Computed values

According to PBE, AlTaO4 in P2/c, no. 13 has a shortest Al–X distance (X any atom) of 1.911 angstrom.